Simulation summary

With r²SCAN, we obtain for the (10-10) surface of LaSiBO5 [P31] a surface energy γ of 1.1 J m-2. With r²SCAN, we obtain for the (111) surface of Zr4Pd2O [Fd-3m] a surface energy γ of 1.8 J m-2. Calculations on an Al16Co7Ti6(311) slab [Fm-3m] with r²SCAN yield a surface energy γ of 2.2 J m-2. Calculations on the (010) surface of LiScW2O8 [C2/c] with r2SCAN+rVV10 yield a surface energy γ of 0.8 J m-2. With r²SCAN, we obtain for a PtMnO4(100) slab [I41md] a surface energy γ of 1.2 J m-2. With r2SCAN+rVV10, we obtain for an Al2BiNdO6(130) slab [Imm2] a surface energy γ of 1.6 J m-2. With r²SCAN, we obtain for an In3Te2(01-12) slab [R-3m] a surface energy γ of 0.3 J m-2. Calculations on an Al8Cu4Th(101) slab [I4/mmm] with r²SCAN yield a surface energy γ of 1.2 J m-2.